DFT results

With DFT-PBEsol, we obtain for NaNbO3 in P4mm, tetragonal (shear strain of +1.8% between the [001] and [110] directions) an energy relative to the unstrained cell of 0.255 meV/atom and a shear stress of 0.762 GPa.
Calculations on CdBe4S2Se3 in I-4m2 with DFT-HSE06 yield a calculated smallest direct gap of 3.117 eV.
Calculations on LiGe2P3 in Cc, monoclinic with DFT-r2SCAN yield a mean distance from the Li site to its 4 nearest neighbours of 2.403 Å.
Calculations on Ga2Zr6SO in Fm-3m, cubic with DFT-r2SCAN yield a volume of 19.3 Å³ per atom.
Calculations on WTaMoCo5 in Cm with DFT-r2SCAN yield a formation energy of 0.16 eV per atom.
With HSE06+D3, we obtain for CS2 in P4_2/mnm, tetragonal a volume of 31.0 Å³ per atom.
Calculations on Ba3Sr3Pb2SiGe3 in C2, monoclinic with SevenNet-0 (machine-learned potential) yield a volume of 34.8 Å³ per atom.
Calculations on Hf2TaS5Te in P3m1 (+0.8% biaxial strain in the (0001) plane) with r2SCAN+D3(BJ) yield a volume of 22.7 Å³ per atom.
With TASK, we obtain for Zn4AlGaO7 in P63/mmc (-1.5% biaxial strain in the (0001) plane) a calculated smallest direct gap of 2.640 eV.
With DFT-r2SCAN, we obtain for RhFe3 in Pmmn (remark: doubtful: it relaxed to a cell whose proportions differ from the given one's by over 8%) a lowest optical phonon at the zone centre (negative if imaginary) of -64.31 cm⁻¹.
Calculations on SrCu in R-3m (+0.75% biaxial strain in the (0001) plane) with DFT-r2SCAN yield a volume of 31.5 Å³ per atom.
Calculations on CSe2 in Cmce with DFT (LDA) yield a volume of 24.5 Å³ per atom.
With DFT-HSE06, we obtain for Be2Zn3S4Te in R3m, rhombohedral an onset of strong absorption (10 per μm) of 4.555 eV, a reflectance at 589 nm of 17.63 %, a refractive index at 589 nm of 2.447, an extinction coefficient at 589 nm of 0.000, a refractive index at 193 nm of 3.349 and an extinction coefficient at 193 nm of 1.744.
Calculations on Ta3NbW2Cu2 in Pmm2, orthorhombic with r2SCAN+rVV10 yield a density of states within about 0.2 eV of the Fermi level of 0.837 states/eV per atom.
With PET-MAD-S 1.6 (machine-learned potential), we obtain for BeHg2ZnTe4 in R3m, rhombohedral a lowest optical phonon at the zone centre (negative if imaginary) of 19.50 cm⁻¹.
Calculations on C6H11AuCl2S3 in P212121 with optB88-vdW yield a mean electron effective mass of 1.76 electron masses.
With DFT-r2SCAN, we obtain for Ir5Cu in P4/mmm a density of 20.39 g/cm³, a mean distance to the nearest neighbour of 2.674 Å, a lattice constant a of 2.721 Å, a lattice constant c of 11.27 Å and a mean distance from the Ir site to its 12 nearest neighbours of 2.705 Å.
Calculations on Pb4HgSeTe4 in I4/mmm, tetragonal with DFT-r2SCAN yield a density of 8.066 g/cm³, a mean distance to the nearest neighbour of 2.959 Å, a lattice constant a of 4.611 Å, a lattice constant c of 31.35 Å and a mean distance from the Hg site to its 6 nearest neighbours of 3.120 Å.
With MN12-SX, we obtain for Mg3ZnSe3Te in Pmm2 (on the lattice of Cd3ZnSe3Te) a calculated band gap of 2.38 eV.
Calculations on TlPS3 in Immm, orthorhombic with DFT-PBEsol yield a calculated band gap of 1.52 eV.
With DFT-PBEsol, we obtain for Ni2CuSn in Fm-3m (+3% uniaxial strain along [110]) a density of states within about 0.2 eV of the Fermi level of 0.564 states/eV per atom, a mean Fermi velocity of 5.822 10⁵ m/s, an energy relative to the unstrained cell of 1.097 meV/atom and a uniaxial stress, positive in tension of 1.141 GPa.
Calculations on Pb2SnHg2S5 in R3m, rhombohedral with DFT-r2SCAN yield a volume of 23.8 Å³ per atom.
Calculations on CaSc2In4 in I4/mmm, tetragonal with DFT-PBEsol yield a calculated band gap of 0.00 eV.
With r2SCAN+SOC, we obtain for Ta5C3P2 in R-3m, rhombohedral a density of states within about 0.2 eV of the Fermi level of 0.254 states/eV per atom.
Calculations on α-CF4 with HSE06+D3 yield a mean distance to the nearest neighbour of 1.325 Å, a β of the conventional cell of 119.5 °, a shortest distance from F to its first shell of neighbours of 1.325 Å and a longest distance from F to its first shell of neighbours of 1.326 Å.
Calculations on In2GaTeSe2 in Cm with HSE06+D3 yield a shortest distance from Te to its first shell of neighbours of 2.656 Å and a longest distance from Te to its first shell of neighbours of 2.802 Å.
Calculations on PdSiTe in Pca2_1, orthorhombic ((100) in-plane biaxial strain of +3%) with SevenNet-l3i5 (machine-learned potential) yield an energy relative to the unstrained cell of 8.109 meV/atom and a mean in-plane stress, positive in tension of 1.962 GPa.
Calculations on SnSe in F-43m, cubic with TM yield an energy relative to the I4/mmm structure of 354.3 meV/atom.
With PET-OMat-S (machine-learned potential), we obtain for 6H-ZnS in P6_3mc, hexagonal ((10-10) in-plane biaxial strain of -1%) an energy relative to the unstrained cell of 1.666 meV/atom and a mean in-plane stress, positive in tension of -1.331 GPa.
With DFT-PBEsol, we obtain for BaSiO3 in R-3m (+1.5% biaxial strain in the (0001) plane, other dimensions held) (remark: doubtful: two programs disagree under PBEsol) an energy relative to the unstrained cell of 5.287 meV/atom.
With DFT-r2SCAN, we obtain for Hf6CrSn2 in P-62m, hexagonal ((10-10) in-plane biaxial strain of +3.6%) a lattice constant c of 3.613 Å, a density of 11.65 g/cm³, a mean distance to the nearest neighbour of 2.797 Å, a shortest distance from Cr to its first shell of neighbours of 2.575 Å, a longest distance from Cr to its first shell of neighbours of 2.652 Å and a strain normal to the (10-10) plane of -3.732 %.
With DFT-HSE06, we obtain for CsI3 in R-3m, rhombohedral a mean electron effective mass of 0.89 electron masses.